{"compound": "gaseous BH2Br", "method": "PBE0-D3(BJ)", "μ [D]": 0.52, "ε_HOMO [eV]": -8.20, "calculated energy difference between the LUMO and the HOMO [eV]": 6.20, "zero-point vibrational energy (ZPVE) [kJ/mol]": 54.0, "standard molar entropy at 298 K [J/(mol K)]": 246, "harmonic IR peak position of the most intense band [cm⁻¹]": 2619}
{"compound": "gaseous SeOF3", "system": "name: trifluorooxoselenium", "method": "ωB97M-V without VV10//ωB97X-D3(BJ)", "dipole moment μ [D]": 1.44}
{"compound": "gaseous PtHCl2I(CO)", "method": "ωB97X-D3(BJ)", "remark": "a species has a lower, rearranged form", "μ [D]": 2.98}
{"compound": "single gas-phase pair of neutral Ne and W atoms", "system": "lowest-lying state found, taken as positive with the positive pole at W", "method": "scalar-relativistic r2SCAN", "permanent dipole moment (PDM) at R = 2 Å [D]": -3.09, "permanent dipole moment (PDM) at R = 2.2 Å [D]": -2.16, "permanent dipole moment (PDM) at R = 2.4 Å [D]": -1.49, "permanent dipole moment (PDM) at R = 2.6 Å [D]": -1.01, "permanent dipole moment (PDM) at R = 2.8 Å [D]": -0.67, "permanent dipole moment (PDM) at R = 3 Å [D]": -0.43}
{"compound": "gaseous [La(OEt)3]2", "method": "PBE0-D3(BJ)", "μ [D]": 0.01, "ε_HOMO [eV]": -6.99, "calculated energy difference between the LUMO and the HOMO [eV]": 6.35, "zero-point vibrational energy (ZPVE) [kJ/mol]": 1092.5, "standard molar entropy at 298 K [J/(mol K)]": 875, "harmonic IR peak position of the most intense band [cm⁻¹]": 1170}
{"compound": "single gas-phase pair of neutral Zr and Rh atoms", "system": "lowest-lying state found, taken as positive with the positive pole at Rh", "method": "scalar-relativistic r2SCAN", "permanent dipole moment (PDM) at R = 0.7 Å [D]": -4.38, "permanent dipole moment (PDM) at R = 0.8 Å [D]": -3.21, "permanent dipole moment (PDM) at R = 0.9 Å [D]": -3.42, "permanent dipole moment (PDM) at R = 1 Å [D]": -3.67, "permanent dipole moment (PDM) at R = 1.1 Å [D]": -3.72, "permanent dipole moment (PDM) at R = 1.2 Å [D]": -3.43}
{"compound": "gaseous MoO2(OSiH2OSiH2OH)Br", "method": "ωB97X-D3(BJ)", "μ [D]": 3.94}
{"compound": "gaseous Pb(OH)4", "system": "name: tetrahydroxolead", "method": "ωB97M-V without VV10//ωB97X-D3(BJ)", "dipole moment μ [D]": 0.02}
{"compound": "single gas-phase pair of neutral V and Ag atoms", "system": "lowest-lying state found, taken as positive with the positive pole at Ag", "method": "scalar-relativistic r2SCAN", "permanent dipole moment (PDM) at R = 2 Å [D]": -1.51, "permanent dipole moment (PDM) at R = 2.2 Å [D]": -1.57, "permanent dipole moment (PDM) at R = 2.4 Å [D]": -1.68}
{"compound": "gaseous MoO(SiCl3)Cl2", "method": "ωB97X-D3(BJ)", "μ [D]": 1.23}
{"compound": "gaseous RhHF2", "system": "name: difluorohydridorhodium", "method": "ωB97M-V without VV10//ωB97X-D3(BJ)", "dipole moment μ [D]": 0.32}
{"compound": "an isolated pair of neutral He and Ca atoms", "system": "lowest electronic state found, positive if the Ca end is positive", "method": "scalar-relativistic r2SCAN", "permanent dipole moment (PDM) at R = 0.6 Å [D]": 2.51, "permanent dipole moment (PDM) at R = 0.7 Å [D]": 3.06, "permanent dipole moment (PDM) at R = 0.8 Å [D]": 3.20, "permanent dipole moment (PDM) at R = 0.9 Å [D]": 2.88, "permanent dipole moment (PDM) at R = 1 Å [D]": 2.20, "permanent dipole moment (PDM) at R = 1.1 Å [D]": 1.36}
{"compound": "gaseous [HfBr4]2", "method": "PBE0-D3(BJ)", "μ [D]": 0.30, "ε_HOMO [eV]": -8.45, "calculated energy difference between the LUMO and the HOMO [eV]": 5.54, "zero-point vibrational energy (ZPVE) [kJ/mol]": 18.3, "standard molar entropy at 298 K [J/(mol K)]": 653, "harmonic IR peak position of the most intense band [cm⁻¹]": 263}
{"compound": "single gas-phase pair of neutral Ne and Lu atoms", "system": "lowest-lying state found, taken as positive with the positive pole at Lu", "method": "scalar-relativistic r2SCAN", "permanent dipole moment (PDM) at R = 0.25 Å [D]": -1.65, "permanent dipole moment (PDM) at R = 0.3 Å [D]": -1.70, "permanent dipole moment (PDM) at R = 0.35 Å [D]": 0.46, "permanent dipole moment (PDM) at R = 0.4 Å [D]": 1.72, "permanent dipole moment (PDM) at R = 0.45 Å [D]": 1.75, "permanent dipole moment (PDM) at R = 0.5 Å [D]": 1.70}
{"compound": "single gas-phase pair of neutral S and Ni atoms", "system": "lowest-lying state found, taken as positive with the positive pole at Ni", "method": "scalar-relativistic r2SCAN", "permanent dipole moment (PDM) at R = 0.2 Å [D]": -1.16, "permanent dipole moment (PDM) at R = 0.25 Å [D]": -5.33, "permanent dipole moment (PDM) at R = 0.3 Å [D]": -3.56, "permanent dipole moment (PDM) at R = 0.35 Å [D]": -0.52, "permanent dipole moment (PDM) at R = 0.4 Å [D]": -0.61, "permanent dipole moment (PDM) at R = 0.45 Å [D]": -0.28}
{"compound": "single gas-phase pair of neutral S and Nb atoms", "system": "lowest-lying state found, taken as positive with the positive pole at Nb", "method": "scalar-relativistic r2SCAN", "permanent dipole moment (PDM) at R = 1.1 Å [D]": 1.04, "permanent dipole moment (PDM) at R = 1.2 Å [D]": -1.66, "permanent dipole moment (PDM) at R = 1.3 Å [D]": -0.41, "permanent dipole moment (PDM) at R = 1.4 Å [D]": 0.39, "permanent dipole moment (PDM) at R = 1.5 Å [D]": 1.11, "permanent dipole moment (PDM) at R = 1.6 Å [D]": 1.72}
{"compound": "single gas-phase pair of neutral Na and Ni atoms", "system": "lowest-lying state found, taken as positive with the positive pole at Ni", "method": "scalar-relativistic r2SCAN", "permanent dipole moment (PDM) at R = 0.45 Å [D]": 1.13, "permanent dipole moment (PDM) at R = 0.5 Å [D]": 1.11, "permanent dipole moment (PDM) at R = 0.6 Å [D]": 1.28, "permanent dipole moment (PDM) at R = 0.7 Å [D]": 2.07, "permanent dipole moment (PDM) at R = 0.8 Å [D]": 3.70, "permanent dipole moment (PDM) at R = 0.9 Å [D]": 4.06}
{"compound": "gaseous CHI", "system": "name: iodomethylene", "method": "ωB97M-V without VV10//ωB97X-D3(BJ)", "remark": "a ground state's spin is unsure", "dipole moment μ [D]": 1.61}
{"compound": "single gas-phase pair of neutral Cr and Bi atoms", "system": "lowest-lying state found, taken as positive with the positive pole at Bi", "method": "scalar-relativistic r2SCAN", "permanent dipole moment (PDM) at R = 2.2 Å [D]": -3.10, "permanent dipole moment (PDM) at R = 2.4 Å [D]": -3.18}
{"compound": "gaseous BH3(NCMe)", "system": "name: (acetonitrile)trihydridoboron", "method": "ωB97M-V without VV10//ωB97X-D3(BJ)", "dipole moment μ [D]": 7.60}
{"compound": "an isolated pair of neutral B and Pb atoms", "system": "lowest electronic state found, positive if the Pb end is positive", "method": "scalar-relativistic r2SCAN", "permanent dipole moment (PDM) at R = 0.2 Å [D]": 2.60, "permanent dipole moment (PDM) at R = 0.25 Å [D]": 3.21, "permanent dipole moment (PDM) at R = 0.3 Å [D]": 1.98, "permanent dipole moment (PDM) at R = 0.35 Å [D]": 0.45, "permanent dipole moment (PDM) at R = 0.4 Å [D]": -0.67, "permanent dipole moment (PDM) at R = 0.45 Å [D]": -1.32}
{"compound": "gaseous 1-C6H12", "system": "name: 1-hexene", "method": "ωB97M-V without VV10//ωB97X-D3(BJ)", "dipole moment μ [D]": 0.33, "electronic contribution to the mean static polarizability [Å^3]": 11.6}
{"compound": "single gas-phase pair of neutral Ga and Nb atoms", "system": "lowest-lying state found, taken as positive with the positive pole at Nb", "method": "scalar-relativistic r2SCAN", "permanent dipole moment (PDM) at R = 2.2 Å [D]": 1.26, "permanent dipole moment (PDM) at R = 2.4 Å [D]": 1.31}
{"compound": "gaseous Zn(iPr)2", "system": "name: diisopropylzinc", "method": "ωB97M-V without VV10//ωB97X-D3(BJ)", "dipole moment μ [D]": 0.31}
{"compound": "gaseous Sn(O)Me2", "system": "name: dimethyloxotin", "method": "ωB97M-V without VV10//ωB97X-D3(BJ)", "dipole moment μ [D]": 5.65}
{"compound": "gaseous WF3Cl3", "method": "PBE0-D3(BJ)", "μ [D]": 0.82, "ε_HOMO [eV]": -9.60, "calculated energy difference between the LUMO and the HOMO [eV]": 4.43, "zero-point vibrational energy (ZPVE) [kJ/mol]": 29.6, "standard molar entropy at 298 K [J/(mol K)]": 405, "harmonic IR peak position of the most intense band [cm⁻¹]": 694}
{"compound": "an isolated pair of neutral Xe and Lu atoms", "system": "lowest electronic state found, positive if the Lu end is positive", "method": "scalar-relativistic r2SCAN", "permanent dipole moment (PDM) at R = 0.9 Å [D]": -1.91, "permanent dipole moment (PDM) at R = 1 Å [D]": -1.73, "permanent dipole moment (PDM) at R = 1.1 Å [D]": -2.26, "permanent dipole moment (PDM) at R = 1.2 Å [D]": -1.45, "permanent dipole moment (PDM) at R = 1.3 Å [D]": -0.78, "permanent dipole moment (PDM) at R = 1.4 Å [D]": 0.15}
{"compound": "gaseous CF2BrCF2Br", "system": "name: 1,2-dibromotetrafluoroethane", "method": "ωB97M-V without VV10//ωB97X-D3(BJ)", "dipole moment μ [D]": 0.00, "electronic contribution to the mean static polarizability [Å^3]": 10.8}
{"compound": "gaseous B(GeH3)Cl2", "method": "PBE0-D3(BJ)", "μ [D]": 0.35, "ε_HOMO [eV]": -8.29, "calculated energy difference between the LUMO and the HOMO [eV]": 6.15, "zero-point vibrational energy (ZPVE) [kJ/mol]": 77.4, "standard molar entropy at 298 K [J/(mol K)]": 351, "harmonic IR peak position of the most intense band [cm⁻¹]": 946}
{"compound": "gaseous [Mg(OH)2]2", "method": "PBE0-D3(BJ)", "μ [D]": 0.01, "ε_HOMO [eV]": -7.47, "calculated energy difference between the LUMO and the HOMO [eV]": 6.32, "zero-point vibrational energy (ZPVE) [kJ/mol]": 141.9, "standard molar entropy at 298 K [J/(mol K)]": 403, "harmonic IR peak position of the most intense band [cm⁻¹]": 779}
{"compound": "gaseous SiMe2(NH2)2", "system": "name: diaminodimethylsilane", "method": "ωB97M-V without VV10//ωB97X-D3(BJ)", "dipole moment μ [D]": 0.08}
{"compound": "gaseous TeO2(OH)", "system": "name: hydroxodioxotellurium", "method": "ωB97M-V without VV10//ωB97X-D3(BJ)", "dipole moment μ [D]": 2.71}